Computed values

Crystal; Case; Theory; Remark; Result
a-SiO₂ (4.1 OH/nm²); "HfCl4 adsorbed on a full inhibitor layer of HCOOH (bound by HCOOH + OH* → CHO2* + H2O; 4.1 per nm²), 1.45 nm² cell"; transition-state theory on ωB97M-V//r²SCAN+rVV10; "not checked against measurements; one patch of a glass that a learned potential made; the slab has a lower form; with estimated vibrations"; "Arrhenius activation energy of molecular desorption (250 °C) 1.39 eV; log10 of the rate constant of molecular desorption in s⁻¹ (150 °C) 1.4; log10 of the rate constant of molecular desorption in s⁻¹ (250 °C) 4.6; log10 of the rate constant of molecular desorption in s⁻¹ (350 °C) 6.7"
amorphous TiO2 with 4.1 OH per nm²; "MoCl5 adsorbed on a full inhibitor layer of acetic acid (bound by AcOH + OH* → C2H3O2* + H2O; 4.1 per nm²), less one molecule per cell,, 1.46 nm² cell"; transition-state theory on HSE06-D3(BJ)//r²SCAN+rVV10; "not checked against measurements; one patch of a glass that a learned potential made; with estimated vibrations"; "Arrhenius activation energy of molecular desorption (400 °C) 1.29 eV; log10 of the rate constant of molecular desorption in s⁻¹ (250 °C) 6.1; log10 of the rate constant of molecular desorption in s⁻¹ (400 °C) 8.9; log10 of the rate constant of molecular desorption in s⁻¹ (550 °C) 10.7"
clean (100)-oriented TiN surface; "MoOCl4 adsorbed on a full inhibitor layer of butanal (bound by butanal → C4H7O* + ½ H2; 5.6 per nm²), less one molecule per cell,, 1.78 nm² cell"; transition-state theory on rev-vdW-DF2//r²SCAN+rVV10; "not checked against measurements; its electronic state is in doubt; the adsorbed precursor is ionized, so this holds only at about one per cell; with estimated vibrations"; "Arrhenius activation energy of molecular desorption (400 °C) 1.17 eV; log10 of the rate constant of molecular desorption in s⁻¹ (250 °C) 5.2; log10 of the rate constant of molecular desorption in s⁻¹ (400 °C) 7.8; log10 of the rate constant of molecular desorption in s⁻¹ (550 °C) 9.4"
a-Al₂O₃ (7.2 OH/nm²); 1-hexyne adsorbed, 1.11 nm² cell; transition-state theory on rev-vdW-DF2//r²SCAN+rVV10; "not checked against measurements; includes a surface proton's move; one patch of a glass that a learned potential made; the slab has a lower form"; "Arrhenius activation energy of molecular desorption (250 °C) 0.63 eV; log10 of the rate constant of molecular desorption in s⁻¹ (150 °C) 9.5; log10 of the rate constant of molecular desorption in s⁻¹ (250 °C) 11.0; log10 of the rate constant of molecular desorption in s⁻¹ (350 °C) 12.0; log10 of the rate constant of molecular desorption in s⁻¹ (450 °C) 12.6"
amorphous Si₃N₄ with surface densities of 4.3 NH₂ and 4.3 NH per nm²; "trichloro(cyclopentadienyl)hafnium adsorbed on a full inhibitor layer of acetylacetone (enol) (bound by Hacac + NH2* → C5H7O2* + NH3; 3.4 per nm²), 1.16 nm² cell"; transition-state theory on optB88-vdW//r²SCAN+rVV10; "not checked against measurements; one patch of a glass that a learned potential made; the slab has a lower form; with estimated vibrations"; "Arrhenius activation energy of molecular desorption (250 °C) 1.20 eV; log10 of the rate constant of molecular desorption in s⁻¹ (150 °C) 6.4; log10 of the rate constant of molecular desorption in s⁻¹ (250 °C) 9.1; log10 of the rate constant of molecular desorption in s⁻¹ (350 °C) 11.0"
Cu native-oxide surrogate, Cu₂O(100) with 5.6 bridging OH per square nanometer; "tricarbonyl(trimethylenemethane)ruthenium adsorbed on a full inhibitor layer of butylphosphonic acid (bound by BuPO3H2 + OH* → PC4H10O3* + H2O; 5.6 per nm²), less one molecule per cell,, 1.43 nm² cell"; transition-state theory on optB88-vdW//r²SCAN+rVV10; "not checked against measurements; the reference layer relaxed to a lower form; with estimated vibrations"; "Arrhenius activation energy of molecular desorption (250 °C) 0.71 eV; log10 of the rate constant of molecular desorption in s⁻¹ (150 °C) 9.0; log10 of the rate constant of molecular desorption in s⁻¹ (250 °C) 10.7; log10 of the rate constant of molecular desorption in s⁻¹ (350 °C) 11.8"
bare Mo(110); "MoO2Cl2 adsorbed on a full inhibitor layer of chlorotrimethylsilane (bound by SiMe3Cl → SiC3H9* + Cl*; 2.0 per nm²), 1.54 nm² cell"; transition-state theory on rev-vdW-DF2//r²SCAN+rVV10; "not checked against measurements; the inhibitors move aside, over an unknown barrier; with estimated vibrations"; "Arrhenius activation energy of molecular desorption (400 °C) 3.55 eV; log10 of the rate constant of molecular desorption in s⁻¹ (250 °C) -16.1; log10 of the rate constant of molecular desorption in s⁻¹ (400 °C) -8.4; log10 of the rate constant of molecular desorption in s⁻¹ (550 °C) -3.6"
a-HfO₂ (6.7 OH/nm²); "tricarbonyl(trimethylenemethane)ruthenium adsorbed on a full inhibitor layer of 3-hexyne (bound by hexyne + H* → C6H11*; 2.5 per nm²), less one molecule per cell,, 1.19 nm² cell"; transition-state theory on r²SCAN+rVV10; "not checked against measurements; one patch of a glass that a learned potential made; with estimated vibrations"; "Arrhenius activation energy of molecular desorption (250 °C) 0.67 eV; log10 of the prefactor of molecular desorption in s⁻¹ (250 °C) 17.6; log10 of the rate constant of molecular desorption in s⁻¹ (150 °C) 9.5; log10 of the rate constant of molecular desorption in s⁻¹ (250 °C) 11.1; log10 of the rate constant of molecular desorption in s⁻¹ (350 °C) 12.1"
clean W(110); "tetrakis(dimethylamido)molybdenum adsorbed on a full inhibitor layer of bis(dimethylamino)dimethylsilane (bound by SiMe2(NMe2)2 → SiC4H12N* + C2H6N*; 1.3 per nm²), less one molecule per cell,, 1.48 nm² cell"; transition-state theory on rev-vdW-DF2//r²SCAN+rVV10; "not checked against measurements; the inhibitors move aside, over an unknown barrier; with estimated vibrations"; "Arrhenius activation energy of molecular desorption (250 °C) 2.69 eV; log10 of the rate constant of molecular desorption in s⁻¹ (150 °C) -9.0; log10 of the rate constant of molecular desorption in s⁻¹ (250 °C) -2.8; log10 of the rate constant of molecular desorption in s⁻¹ (350 °C) 1.3"
bare Ru(0001); "HfCl4 adsorbed on a full inhibitor layer of diethyl disulfide (bound by Et2S2 → 2 C2H5S*; 2.5 per nm²), 1.57 nm² cell"; transition-state theory on optB88-vdW//r²SCAN+rVV10; "not checked against measurements; it binds more strongly between the inhibitors; rates may be too high at low temperature; the inhibitors move aside, over an unknown barrier; with estimated vibrations"; "Arrhenius activation energy of molecular desorption (250 °C) 0.57 eV; log10 of the rate constant of molecular desorption in s⁻¹ (150 °C) 10.7; log10 of the rate constant of molecular desorption in s⁻¹ (250 °C) 12.1; log10 of the rate constant of molecular desorption in s⁻¹ (350 °C) 12.9"
bare Co(0001); "bis(cyclopentadienyl)cobalt adsorbed on a full inhibitor layer of acetylacetone (enol) (bound by Hacac → C5H7O2* + ½ H2; 2.7 per nm²), 1.47 nm² cell"; transition-state theory on optB88-vdW//r²SCAN+rVV10; "not checked against measurements; with estimated vibrations"; "Arrhenius activation energy of molecular desorption (250 °C) 0.65 eV; log10 of the rate constant of molecular desorption in s⁻¹ (150 °C) 8.7; log10 of the rate constant of molecular desorption in s⁻¹ (250 °C) 10.2; log10 of the rate constant of molecular desorption in s⁻¹ (350 °C) 11.2"
hydroxylated monoclinic ZrO2(-111), with 4.5 bridging OH per nm²; MoCl5 adsorbed, 1.33 nm² cell; transition-state theory on HSE06-D3(BJ)//r²SCAN+rVV10; "not checked against measurements; includes a rearrangement of the surface"; "Arrhenius activation energy of molecular desorption (250 °C) 3.69 eV; log10 of the rate constant of molecular desorption in s⁻¹ (150 °C) -26.1; log10 of the rate constant of molecular desorption in s⁻¹ (250 °C) -17.7; log10 of the rate constant of molecular desorption in s⁻¹ (350 °C) -12.0; log10 of the rate constant of molecular desorption in s⁻¹ (450 °C) -7.9"